First-principles data

compound	symmetry	system	functional	remark	result
monoclinic ZrO2	#14	vacancy-C pair (Va_{O}–C_{O}), charge +1, spin 1/2, on the O site with 4 Zr at a mean 2.21 Å and the O site with 3 Zr at a mean 2.09 Å, about C1 symmetry, nucleus: O with 3 Zr at 2.03 to 2.19 Å, 3.05 Å from the atom with the most spin	HSE	this charge is never the stable one	smallest-magnitude principal value of the ¹⁷O hyperfine tensor -0.75 MHz; intermediate-magnitude principal value of the ¹⁷O hyperfine tensor -0.87 MHz; ¹⁷O principal hyperfine coupling constant (largest in magnitude) -12.2 MHz; core spin-polarisation contribution to A_iso(¹⁷O) 3.09 MHz
polar Pca2₁ phase of Hf0.5Zr0.5O2 with 6.25 cat.% La and compensating vacancies on 1.56% of O sites	-	(111) film, +2% biaxial strain, Hf15Zr15La2O63 SQS cell, homogeneous polarization switching via the tetragonal phase	r²SCAN	the same calculation in r2SCAN+rVV10 missed its lab check; the tetragonal structure is distorted; real films switch at far lower fields	intrinsic coercive field from the maximum slope of the switching path, forward 20.5 MV/cm; backward intrinsic coercive field (maximum-slope estimate from the switching path) 4.8 MV/cm
W(110) (clean surface)	-	HfI4 adsorbed on a full inhibitor layer of bis(dimethylamino)dimethylsilane (bound by SiMe2(NMe2)2 → SiC4H12N* + C2H6N*; 1.3 per nm²), less one molecule per cell,, A = 1.48 nm² per cell	transition-state theory on rev-vdW-DF2//r2SCAN+rVV10	not checked against measurements; with estimated vibrations	Arrhenius parameter Ea of molecular desorption at 250 °C 3.92 eV; log10 k_des (k_des in s⁻¹) for desorption of the intact molecule at 150 °C -27.9; log10 k_des (k_des in s⁻¹) for desorption of the intact molecule at 250 °C -19.0; log10 k_des (k_des in s⁻¹) for desorption of the intact molecule at 350 °C -12.9
α-cristobalite SiO2(101) surface with 4.9 single silanol groups per nm²	-	band of the twist of CH2 bonded to C and Si (mixed with the rock of CH3 bonded to C; the higher in wavenumber of 2 such; one mode per cell) at the reacting site after the step O-H* + Si(nPr)(OMe)3 → O-Si(nPr)(OMe)2* + MeOH, in-plane cell area of 1.6 nm²	rev-vdW-DF2	such values missed their lab check in r2SCAN+rVV10; the product may have lower forms	ν̃_harm 1178 cm⁻¹